## Sn3K2Br8 [C2/m, no. 12]
r2SCAN results
Eg (r2SCAN, no SOC): 2.80 eV